Simulation summary

compound & symmetry & case & measured & functional & remark & conduction band minimum below the vacuum level [eV] \\
\hline
Y2OS2 & P21/c & (001) surface, 10.1 Å film & - & r2SCAN+rVV10 & - & 3.37 \\
Al$_5$P$_2$As$_2$Sb(11$\bar{2}$0) surface & R3m, No. 160 & 4.0 Å thick & - & HSE12 & - & 3.41 \\
BeZnS$_2$(010) surface & Pmc2$_1$, No. 26 & 18.8 Å thick & - & mTASK & - & 1.53 \\
Pb$_3$S$_2$Se(010) surface & P2$_1$/m, No. 11 & 9.0 Å thick & - & DFT-r2SCAN & doubtful: the cells may differ in a second way, such as a distortion that only some of them made, so their differences needn't come from the stated change & 3.41 \\
PbO2 & I4/m & (110) surface, 15.9 Å film & - & TASK & - & 6.88 \\
MgZn$_3$Te$_4$(11$\bar{2}$0) surface & P3m1, No. 156 & 8.7 Å thick & - & DFT-HSE06 & - & 3.00 \\
ceria (cerium dioxide) & - & (111) surface, 9.3 Å thick & CeO2 (Fm-3m): electron affinity = 4 eV (from conduction band minimum versus vacuum) & DFT-r2SCAN & - & 4.40 \\
PbAl$_2$TiO$_6$(001) surface & C2/c, No. 15 & 5.5 Å thick & - & vdW-DF-C09 & - & 2.97 \\
RbMgSb(100) surface & P4/nmm, No. 129 & 12.1 Å thick & - & DFT (LDA) & - & 2.92 \\
Sn5STe4 & R-3m & (11-20) surface, 6.6 Å film & - & DFT-r2SCAN & - & 4.08 \\
Ba$_2$MgB$_2$S$_6$(100) surface & C2/m, No. 12 & 5.0 Å thick & - & DFT-PBEsol & - & 2.16 \\
AlBAs$_2$(11$\bar{2}$0) surface & R3m, No. 160 & 7.3 Å thick & - & DFT-r2SCAN & - & 4.34 \\
Pb3Sn2Se4Te & R3m & (11-20) surface, 6.5 Å film & - & DFT-HSE06 & - & 3.82 \\
CdO (cadmium(II) oxide) & P6$_3$/mmc, No. 194 & (10$\bar{1}$1) surface, 8.2 Å thick & - & DFT-r2SCAN & - & 5.37 \\
LaO$_3$(001) surface & Cmcm, No. 63 & 4.2 Å thick & - & DFT-PBEsol & - & 3.87 \\
Rb$_3$HCl$_2$ & - & (11$\bar{2}$0) slab, ~9 Å thick ({110} of the parent cubic lattice), outermost Rb replaced by Tl & - & DFT-r2SCAN & - & 1.05 \\
InAl$_3$P$_2$Sb$_2$(11$\bar{2}$0) surface & R3m, No. 160 & 10.5 Å thick & - & DFT-HSE06 & - & 4.16 \\
La$_2$SnO$_5$(010) surface & Pbam, No. 55 & 9.7 Å thick & - & optB86b-vdW & - & 2.34 \\
KP (potassium monophosphide) & P2$_1$2$_1$2$_1$, No. 19 & (100) surface, 15.0 Å thick & - & MS-PBEl & - & 2.26 \\
CdHg2SeTe2 & Imm2 & (100) surface, 11.3 Å film & - & DFT-PBEsol & - & 4.54 \\
TlCuBiCl6 & C2 & (100) surface, 3.5 Å film & - & DFT-r2SCAN & - & 5.69 \\
B$_4$PAs$_2$Sb(11$\bar{2}$0) surface & R3m, No. 160 & 3.4 Å thick & - & r2SCAN+rVV10 & - & 4.12 \\
Cd$_2$STe(100) surface & Pmn2$_1$, No. 31 & 8.7 Å thick & - & DFT-HSE06 & - & 3.76 \\
B$_5$P$_2$AsSb$_2$(010) surface & Imm2, No. 44 & 3.4 Å thick & - & HISS & - & 3.82 \\